At the r²SCAN level, the (11-20) surface of Ba2CuZn [R3m] (6.7 Å film) shows an average distance from each atom to its closest neighbor of 2.860 angstrom, an extent of the slab's atomic coordinates along the surface normal of 4.600 angstrom and a shortest interatomic distance d_min of 2.425 angstrom.

At the rMS-RPBEl level, In5GaP4As2 [P-4m2] shows a theoretical max. energy gap near E_F of 0.531 eV and a theoretical energy separation between the highest filled and lowest empty states of 0.531 eV.